r2SCAN run on S in place of Si at the interface of NiSi(001) on Si(001), 1.12×10¹⁴ per cm² (remark: a nearly equal site gives another shift; an idealized interface; this method failed its lab check) finished: Schottky barrier height for electrons, φBn = 0.40 eV, p-type Schottky barrier height = 0.38 eV
a dielectric-dependent hybrid+SOC run on β-Al0.75Ga1.25O3/β-AlIn0.25Ga0.75O3 on β-AlIn0.25Ga0.75O3(−201) (remark: this method failed a lab check: barrier for holes) finished: VBO (β-Al0.75Ga1.25O3 − β-AlIn0.25Ga0.75O3) = -0.076 eV
HSE06 with r2SCAN's spin-orbit shift run on vertical MoS2/GaSe heterostructure of monolayers finished: calculated band gap of GaSe = 2.983 eV, calculated band gap of MoS2 = 2.074 eV
r2SCAN run on substitutional Te on the Sb site at the InAs/GaSb(001) interface, 1.33×10¹⁴ per cm² finished: E(Sb site, bulk GaSb) − E(main interface site) = 0.18 eV, energy change on moving the impurity from the main interface site to the Sb site in the 7th atomic layer of GaSb = 0.17 eV, energy on the Sb site in the third GaSb atomic layer relative to the main interface site = 0.14 eV, energy on the Sb site in the first atomic layer of GaSb relative to the main interface site = 0.00 eV